First-principles data

Within LDA, the (111) surface plane of calcium difluoride (CaF<sub>2</sub>) (Fm-3m) (9.2 Å film) is found to have an ionization potential of 8.42 eV. In experiments on CaF2 (Fm-3m), the ionisation energy is 11.96 eV (printed as work function, Fermi energy plus half the gap).